Simulation summary

## a regular O atom (as a self-trapping site) near the interface of amorphous HfO2 on amorphous In3GaZn2O8, 6.2 Å into the amorphous HfO2 from interface 2, at a site bonded to 2 Hf
TASK results
remark: one site in one model; one charge is only metastable; the glass itself may hold the carrier; the same calculation in HSE06 missed its lab check
+2/+1 CTL referenced to the VBM of amorphous In3GaZn2O8: -0.03 eV
+2/0 CTL referenced to the VBM of amorphous In3GaZn2O8: -0.08 eV
+1/0 CTL referenced to the VBM of amorphous In3GaZn2O8: -0.13 eV